According to r²SCAN, Ru3Nb in #139 has an intensity reflection coefficient at 450 nm of 65 %, an intensity reflection coefficient at 550 nm of 68 %, an intensity reflection coefficient at 633 nm of 69 % and an intensity reflection coefficient at 650 nm of 70 %.

According to r²SCAN, Ag2Au8Si in Imm2 has an intensity reflection coefficient at 450 nm of 54 %, an intensity reflection coefficient at 550 nm of 70 %, an intensity reflection coefficient at 633 nm of 77 % and an intensity reflection coefficient at 650 nm of 78 %.

At the r²SCAN level, Pd3HfMg2 in #123 shows an intensity reflection coefficient at 450 nm of 46 %, an intensity reflection coefficient at 550 nm of 50 %, an intensity reflection coefficient at 633 nm of 57 % and an intensity reflection coefficient at 650 nm of 59 %.

At the r²SCAN level, AlNi2La in #166 shows an intensity reflection coefficient at 450 nm of 52 %, an intensity reflection coefficient at 550 nm of 56 %, an intensity reflection coefficient at 633 nm of 59 % and an intensity reflection coefficient at 650 nm of 60 %.

At the r²SCAN level, Sn2IrY in #63 shows an intensity reflection coefficient at 450 nm of 46 %, an intensity reflection coefficient at 550 nm of 49 %, an intensity reflection coefficient at 633 nm of 53 % and an intensity reflection coefficient at 650 nm of 53 %.

At the r²SCAN level, Zn2Ag3Mg2 in #12 shows an intensity reflection coefficient at 450 nm of 72 %, an intensity reflection coefficient at 550 nm of 67 %, an intensity reflection coefficient at 633 nm of 65 % and an intensity reflection coefficient at 650 nm of 65 %.

At the r²SCAN level, Rh3YB2 in #191 shows an intensity reflection coefficient at 450 nm of 46 %, an intensity reflection coefficient at 550 nm of 53 %, an intensity reflection coefficient at 633 nm of 57 % and an intensity reflection coefficient at 650 nm of 59 %.

At the r²SCAN level, AuPtMg3 in #69 shows an intensity reflection coefficient at 450 nm of 67 %, an intensity reflection coefficient at 550 nm of 69 %, an intensity reflection coefficient at 633 nm of 71 % and an intensity reflection coefficient at 650 nm of 71 %.